Within hybrid DFT (HSE06), monoclinic Sr<sub>6</sub>AsP<sub>2</sub>At<sub>3</sub> (No. 12) ([100] axis strained uniaxially by +2%) is found to have a calculated E<sub>g</sub> (direct) of 2.187 eV.
Within HSE12, tetragonal Pb<sub>2</sub>AgCuS<sub>2</sub>F<sub>2</sub> (No. 115) is found to have a calculated E<sub>g</sub> (direct) of 2.963 eV.